PBEsol predicts that a titanium atom occupying a niobium lattice site (site 2 of 2) in Nb2YLaO8 (space group C2, no. 5) (1 in 4) has a total spin moment m_s of the cell of 0.926 μB and a maximum local spin moment of 0.128 μB. PBEsol predicts that a neutral oxygen vacancy (next to 1 Ti) in barium metatitanate (space group Pm, no. 6) (30-atom cell) (remark: doubtful: the moment doesn't fit the electron count, so bands are partly filled on this k-mesh) has a total spin moment m_s of the cell of 1.236 μB and a maximum local spin moment of 0.148 μB. PBE gives a phosphorus atom occupying a selenium lattice site in a sheet of molybdenum(IV) selenide (7.14% P) a total spin moment m_s of the cell of 1 μB and a maximum local spin moment of 0.439 μB. PBEsol predicts that a copper atom occupying a cadmium lattice site in zinc-blende cadmium(II) selenide (space group F-43m, no. 216) (1 in 16) (remark: doubtful) has a total spin moment m_s of the cell of 0.245 μB and a maximum local spin moment of 0.067 μB. PBEsol+U gives a nitrogen atom occupying an oxygen lattice site (next to 1 Hf and 2 Zr) in TiZr2HfO8 (space group C222, no. 21) (12.5% N) a total spin moment m_s of the cell of 1 μB and a maximum local spin moment of 0.582 μB. r²SCAN+rVV10 predicts that a neutral nitrogen vacancy in MnLi2N2 (space group P-3m1, no. 164) (45-atom cell) has a total spin moment m_s of the cell of 27.98 μB and a maximum local spin moment of 3.265 μB. LAK gives Co substituting for Cu in SrCu2O2 (space group I41/amd) (25% Co) a total spin moment m_s of the cell of 2 μB and a maximum local spin moment of 1.970 μB. r²SCAN+D3(BJ) gives a neutral hydrogen interstitial in zinc monoselenide (space group I-4m2, no. 119) (under +1.2% of biaxial strain in the (001) plane, 32-atom cell) a total spin moment m_s of the cell of 0.994 μB and a maximum local spin moment of 0.253 μB. PBE predicts that a magnesium atom occupying an aluminum lattice site in CuAu-ordered AlGaN2 (1 in 8) (remark: doubtful) has a total spin moment m_s of the cell of 0.342 μB and a maximum local spin moment of 0.033 μB. PBE+D3 predicts that a lead atom occupying an indium lattice site in indium monophosphide (space group I-4m2, no. 119) (under -0.5% of biaxial strain in the (001) plane, 1 in 16) (remark: doubtful) has a total spin moment m_s of the cell of 0.500 μB and a maximum local spin moment of 0.098 μB. PBE gives Sb substituting for Ge in Ge3Si3N8 (space group R3) (1 in 6) a total spin moment m_s of the cell of 0.925 μB and a maximum local spin moment of 0.181 μB. PBEsol predicts that a neutral gallium vacancy (4-fold site) in AlGa2InO6 (space group Cm, no. 8) (30-atom cell) has a total spin moment m_s of the cell of 2.999 μB and a maximum local spin moment of 0.563 μB. PBE gives a neutral Sc vacancy in ScNbO4 (space group Pmc21) (24-atom cell) a total spin moment m_s of the cell of 3 μB and a maximum local spin moment of 0.476 μB. PBE gives a neutral Li vacancy in NaLiTa2O6 (space group R3) (40-atom cell) a total spin moment m_s of the cell of 0.990 μB and a maximum local spin moment of 0.068 μB. HSE03 gives a zinc atom occupying a gallium lattice site in a sheet of Al3Ga2InTe6 (1 in 6) a total spin moment m_s of the cell of 1 μB and a maximum local spin moment of 0.089 μB. PBE gives a neutral tin vacancy (site 2 of 2) in Sn2ZnMgO6 (space group R3, no. 146) (40-atom cell) a total spin moment m_s of the cell of 4 μB and a maximum local spin moment of 0.490 μB.